Computed values

adsorbate-free Ir (111) facet, Xe atom (bonded to Ir of the surface) of reacted XeF2 (split into Xe (on Ir) and 2 × F (on Ir)), at a coverage of 0.98/nm² by r2SCAN ΔSCF on r2SCAN+rVV10 geometries (remark: its lab check passed, but had no case like this; other products may be lower) -> Fermi-referenced Xe 3d5/2 XPS binding energy calibrated to a single measured peak 669.07 eV
clean RuAl(110) surface, Xe atom (bonded to Ru of the surface) of reacted XeF2 (split into Xe (on Ru), F (on Al) and F (on Al and Ru)), at a coverage of 1.00/nm² by r2SCAN ΔSCF on r2SCAN+rVV10 geometries (remark: its lab check passed, but had no case like this; other products may be lower) -> Fermi-referenced Xe 3d5/2 XPS binding energy calibrated to a single measured peak 670.21 eV
adsorbate-free Rh (111) facet, Xe atom (bonded to Rh of the surface) of reacted XeF2 (split into Xe (on Rh) and 2 × F (on Rh)), at a coverage of 1.01/nm² by r2SCAN ΔSCF on r2SCAN+rVV10 geometries (remark: its lab check passed, but had no case like this; other products may be lower) -> Fermi-referenced Xe 3d5/2 XPS binding energy calibrated to a single measured peak 669.86 eV
amorphous Al2O3 with 7.2 OH per nm², Xe atom (no bond to the surface) of reacted XeF2 (split into Xe (with no bond to the surface) and 2 × F (on Al)), coverage 0.90 per nm² by r2SCAN ΔSCF on r2SCAN+rVV10 geometries (remark: its lab check passed, but had no case like this; one small patch, and a learned potential made the glass; the surface is metastable, as it has a lower form; other products may be lower) -> Xe 3d5/2 BE (vs. E_vac of the adsorbate-free surface, one-point calibration to experiment) 675.72 eV
clean NiSi(010) slab (Miller indices referred to the Pnma cell with b shortest), Xe atom (bonded to Ni of the surface) of reacted XeF2 (split into Xe (on Ni) and 2 × F (on Si)), at a coverage of 0.89/nm² by PBEsol ΔSCF on r2SCAN+rVV10 geometries (remark: its lab check passed, but had no case like this; the thin slab distorts; the surface is metastable, as it has a lower form; other products may be lower) -> Fermi-referenced Xe 3d5/2 XPS binding energy calibrated to a single measured peak 670.12 eV
adsorbate-free Mo (110) facet, Xe atom (bonded to Mo of the surface) of reacted XeF2 (split into Xe (on Mo) and 2 × F (on Mo)), at a coverage of 0.89/nm² by PBEsol ΔSCF on r2SCAN+rVV10 geometries (remark: its lab check passed, but had no case like this; other products may be lower) -> Fermi-referenced Xe 3d5/2 XPS binding energy calibrated to a single measured peak 670.43 eV
2×1-reconstructed Si(100) slab with both atoms of every dimer singly H-terminated, Xe atom (no bond to the surface) of reacted XeF2 (split into Xe (with no bond to the surface) and 2 × F (on Si)), at a coverage of 0.85/nm² by PBEsol ΔSCF on r2SCAN+rVV10 geometries (remark: its lab check passed, but had no case like this; other products may be lower) -> Xe 3d5/2 BE (vs. E_vac of the adsorbate-free surface, one-point calibration to experiment) 675.11 eV
HfO2(-111) (monoclinic, hydroxylated, 2.3 terminal OH nm⁻² + 2.3 bridging OH nm⁻²), Xe atom (bonded to Hf of the surface) of reacted XeF2 (split into Xe (on Hf) and 2 × F (on Hf)), at a coverage of 0.76/nm² by HSE06 ΔSCF on r2SCAN+rVV10 geometries (remark: its lab check passed, but had no case like this; other products may be lower) -> Xe 3d5/2 BE (vs. E_vac of the adsorbate-free surface, one-point calibration to experiment) 675.66 eV
adsorbate-free Cu (111) facet, Xe atom (no bond to the surface) of reacted XeF2 (split into Xe (with no bond to the surface) and 2 × F (on Cu)), at a coverage of 1.14/nm² by RPBE ΔSCF on r2SCAN+rVV10 geometries (remark: its lab check passed, but had no case like this; other products may be lower) -> Fermi-referenced Xe 3d5/2 XPS binding energy calibrated to a single measured peak 670.11 eV
AlN(0001) with 75% NH2 and 25% NH3 on the top-layer Al sites, Xe atom (no bond to the surface) of reacted XeF2 (split into Xe (with no bond to the surface), F (with no bond to the surface) and F (on Al)), at a coverage of 1.00/nm² by r2SCAN ΔSCF on r2SCAN+rVV10 geometries (remark: its lab check passed, but had no case like this; the slab has an unscreened polarization field; the slab's own field lowers the top's lines by roughly 0.55 eV against the substrate's; other products may be lower) -> Xe 3d5/2 BE (vs. E_vac of the adsorbate-free surface, one-point calibration to experiment) 674.65 eV
bare Ge(100), with buckled dimers (p(2×2)), Xe atom (no bond to the surface) of reacted XeF2 (split into Xe (with no bond to the surface) and 2 × F (on Ge)), coverage 0.78 per nm² by HSE06 ΔSCF on r2SCAN+rVV10 geometries (remark: its lab check passed, but had no case like this; other products may be lower) -> Xe 3d5/2 BE (vs. E_vac of the adsorbate-free surface, one-point calibration to experiment) 675.17 eV
Si0.5Ge0.5(100)-(2×1), with one H on each dimer atom, Xe atom (no bond to the surface) of reacted XeF2 (split into Xe (with no bond to the surface), F (on Si) and F (on Ge)), coverage 0.82 per nm² by HSE06 ΔSCF on r2SCAN+rVV10 geometries (remark: its lab check passed, but had no case like this; one random arrangement of the alloy; other products may be lower) -> Xe 3d5/2 BE (vs. E_vac of the adsorbate-free surface, one-point calibration to experiment) 675.04 eV
low-cristobalite SiO2 (101) facet terminated by single silanols at 4.9/nm², Xe atom (in FXe; bonded to F, and to O of the surface) of reacted XeF2 (split into FHOXe (with OH from the slab, with no bond to the surface) and F (on Si)), at a coverage of 0.61/nm² by r2SCAN ΔSCF on r2SCAN+rVV10 geometries (remark: its lab check passed, but had no case like this; other products may be lower; less sure, as electrons probably drifted into a level that the hole pulls down) -> Xe 3d5/2 BE (vs. E_vac of the adsorbate-free surface, one-point calibration to experiment) 678.09 eV
clean NiAl(110) surface, Xe atom (no bond to the surface) of reacted XeF2 (split into Xe (with no bond to the surface) and 2 × F (on Al)), at a coverage of 1.08/nm² by PBEsol ΔSCF on r2SCAN+rVV10 geometries (remark: its lab check passed, but had no case like this; other products may be lower; the hole is probably overscreened in this small cell) -> Fermi-referenced Xe 3d5/2 XPS binding energy calibrated to a single measured peak 670.22 eV
clean amorphous InGaZnO4 surface, Xe atom (bonded to Zn of the surface) of reacted XeF2 (split into Xe (on Zn) and 2 × F (on Ga)), at a coverage of 0.86/nm² by HSE06 ΔSCF on r2SCAN+rVV10 geometries (remark: its lab check passed, but had no case like this; one small patch, and a learned potential made the glass; other products may be lower) -> Xe 3d5/2 BE (vs. E_vac of the adsorbate-free surface, one-point calibration to experiment) 676.73 eV